tetragonal SnAlHf6 (No. 123) / r²SCAN / Hf 5d partial density of states at the Fermi level per eV per Hf atom: 0.74 / Al 3p partial density of states at the Fermi level per eV per Al atom: 0.43 / Sn 5s partial density of states at the Fermi level per eV per Sn atom: 0.011 / Sn 5p partial density of states at the Fermi level per eV per Sn atom: 0.49
triclinic C21H25NO6 (No. 1) / r2SCAN+rVV10 / G: 4.7 GPa / elastic modulus: 12.2 GPa / ν: 0.29 / crystallographic density Dx: 1.35 g/cm^3 / bulk modulus (K): 8.6 GPa / elastic anisotropy index Aᵁ: 1.6
triclinic TaMnO3F (No. 2) / r2SCAN+U / shortest Ta–O bond length: 1.78 angstrom / shortest Mn–O bond length: 2.00 angstrom / shortest Ta–F bond length: 2.11 angstrom
tetragonal Sn3Rh4Mg (No. 139) / r²SCAN / Rh 4d orbital occupancy per atom: 8.6 / EF-referenced center of mass of the occupied Rh 4d partial DOS: -2.84 eV / Sn 5s orbital occupancy per atom: 1.3 / EF-referenced center of mass of the occupied Sn 5s partial DOS: -8.85 eV / Sn 5p orbital occupancy per atom: 2.7 / EF-referenced center of mass of the occupied Sn 5p partial DOS: -4.59 eV
Y2TiPt4Ge3 (P-4m2) / r²SCAN / absolute value of the spin moment μS at the Ti site (SOC included): 0.16 μ_B / total ms (with SOC): 0.49 μB per formula unit
tetragonal Mn2SrGe2 (No. 139) / r²SCAN / Sr 4d partial density of states at the Fermi level per eV per Sr atom: 0.11 / Mn 3d partial density of states at the Fermi level per eV per Mn atom: 0.23 / Ge 4s partial density of states at the Fermi level per eV per Ge atom: 0.011 / Ge 4p partial density of states at the Fermi level per eV per Ge atom: 0.11
Ni3Pt13 (Amm2) / r²SCAN / mean atomic volume: 14.6 Å³/atom
monoclinic Au2Pd3 (No. 11) / r²SCAN / Pd 4d partial density of states at the Fermi level per eV per Pd atom: 1.53 / Au 5d partial density of states at the Fermi level per eV per Au atom: 0.34
tetragonal AlNbAu2 (No. 123) / r²SCAN / real part ε1 of the complex permittivity for 633 nm light: 5.0 / imaginary part of the dielectric function at 633 nm: 18
CaPd6Sn4 (P-6m2) / r²SCAN / real part ε1 of the complex permittivity for 633 nm light: -0.92 / imaginary part of the dielectric function at 633 nm: 17
hexagonal Na3As (trisodium arsenide) (No. 185) / r²SCAN / energy separation between the two highest valence bands: 0.00 eV
Sm2CoGa8 (P4/mmm) / r²SCAN / incompressibility: 83 GPa
MgIrPdGa (Pmmm), 193Ir Mössbauer spectrum / r²SCAN / Ir isomer shift relative to Ir metal: -0.75 mm/s
tetragonal IrFeKP2 (No. 119) / r²SCAN / absolute value of the spin moment μS at the Fe site (SOC included): 2.20 μ_B
RbNaIn2I8 (P-3) / r2SCAN+rVV10 / VBM-referenced center of mass of the occupied I 5p partial DOS: -1.16 eV
triclinic AlPO4 (aluminum orthophosphate) (No. 2) / r2SCAN+SOC / bandgap (r2SCAN, SOC included): 6.49 eV; vs lab value: AlPO4 (phase not stated): optical gap = 8.1 eV